First-principles data

When the (110) face of InLaMgZn [#216] (12.8 Å film) is calculated with PBEsol, the work function is 3.77 eV.
When Cu2MnRh5 [#139] is calculated with HSEsol, the theoretical band gap is 0.00 eV.
When the (001) face of PtPu2 [#62] (9.2 Å film) is calculated with HSE06 (remark: doubtful: it includes the strain energy of another functional's geometry), the surface energy is 0.79 J/m2.
We ran r²SCAN on the (110) face of MgTe2Zn [#122] (15.5 Å film) and found that its surface energy is 0.35 J/m2.
When RbLiRhF6 [P312] is calculated with r2SCAN+rVV10, the net moment is 0.11 μB/atom.
When neutral interstitial Mg in Ag3Ga3Mg [#148] (28-atom cell, from the pure elements) is calculated with HSE06 (remark: doubtful: it includes the strain energy of another functional's geometry), the defect formation energy is -0.77 eV.
When substitutional N on the O site (site 1 of 3) in WO3 (tungstic oxide) [#57] (1 in 24) is calculated with r2SCANh, the theoretical widest gap near the Fermi level is 1.578 eV, the theoretical gap between filled and empty levels is 1.578 eV, the net spin moment of the cell is 1 μB and the largest spin moment on one atom is 0.571 μB. In the lab, undoped WO3 (phase not stated) shows a band gap of 2.7 eV (indirect, approximate).
We ran mBEEF on substitutional Ge on the Sn site (next to 3 S and 3 Te) in S3Sn2Te [#156] (1 in 8) and found that its density of states within about 0.4 eV of the Fermi level is 0.241 states/eV per atom.
We ran DD-RSH-CAM on substitutional Se on the S site (site 3 of 3) in S6SnZr2 [#164] (1 in 24) and found that its theoretical widest gap near the Fermi level is 1.877 eV and its theoretical gap between filled and empty levels is 1.877 eV.
When Mo2STe3 [Pmn21] is calculated with r2SCAN+rVV10, the volume is 23.9 Å³/atom.
We ran r2SCAN+SOC on AuCaGeZn2 [#107] and found that its density of states within about 0.4 eV of the Fermi level is 0.311 states/eV per atom.
We ran r²SCAN on alpha-SrSiO3 [C2/c] and found that its theoretical widest gap near the Fermi level is 5.326 eV and its theoretical gap between filled and empty levels is 5.326 eV.
We ran r2SCAN+rVV10 on the (10-10) face of Al3MnSi2Zr3 [#189] (17.0 Å film) and found that its work function is 3.69 eV.
When substitutional P on the Se site (site 2 of 5) in a sheet of Mo3Se10W2 (1 in 20) is calculated with HSE06, the ionization energy is 5.56 eV.
We ran r²SCAN on delta-titanium dihydride and found that its lattice constant a is 4.409 Å, its density is 3.865 g/cm³, its mean distance to the nearest neighbour is 1.909 Å and its shortest distance between two atoms is 1.909 Å. In experiments on it, a = 4.454 Å (high-temperature form, above 37 C) and the density is 3.75 g/cm³ (fcc).
When the (001) face of MgNaO2Rb [#15] (9.3 Å film) is calculated with HSE06, the theoretical smallest direct gap is 2.877 eV.
We ran r²SCAN on a (11-20) slab of BaCuSr2 (about 9 Å thick (on the ordered crystal's own axes), with Eu for the outermost Ba) and found that its net moment is 1.14 μB/atom.
When substitutional Sn on the Ge site in GaGe3Te4Y8 [#166] (1 in 6) is calculated with r²SCAN, the lattice constant a is 8.494 Å, the lattice constant c is 21.53 Å, the mean distance from the doped site to its 6 nearest neighbours is 3.016 Å and the change in volume per atom is 1.127 %.
We ran OFR2 on the (11-20) face of MgO3Zn2 [#164] (6.0 Å film) and found that its ionization energy is 4.91 eV.
We ran PBEsol on a neutral O interstitial defect in GePt9Ti2 [#123] (24-atom cell, from the pure elements) and found that its defect formation energy is 4.24 eV.
When substitutional Si on the Sb site (site 3 of 3) in AsIn2Sb [#6] (1 in 6) is calculated with r²SCAN, the substitution energy is 1.24 eV.
When neutral Y on the Sc site in Mg14ScY [#123] (64-atom cell) is calculated with LDA, the density of states within about 0.4 eV of the Fermi level is 0.458 states/eV per atom.
When the (110) surface of TaCoCuAl [F-43m] (6.3 Å film) is calculated with WC (remark: doubtful: it includes the strain energy of another functional's geometry), the surface energy is 2.47 J/m2.
When Pb4S2SeTe [#65] is calculated with TASK (remark: doubtful), the hole mass (harmonic mean over directions) is 0.143 m_e.